Computed values

We ran r2SCAN+rVV10//rev-vdW-DF2 on RuOF4* → RuOF3* + F* on Ru(0001) already carrying 9.8 × 10¹⁴ O adatoms/cm² (1.02 nm² cell) (remark: the same calculation in rev-vdW-DF2 missed its lab check on clean surfaces' barriers; the barrier may be too high, as the path starts above the reactants' lowest state; the layer rearranges into a higher form than its reference, and a lower one may exist; the path may rise further; only an estimate, as no saddle converged) and found that its energy of the activated complex relative to the reactant in the gas phase is -2.09 eV.